Computed values

formula	symmetry	method	formation energy [eV/atom]
Bi3 O14 Ru4 Sr1	#5	r2SCAN	-1.4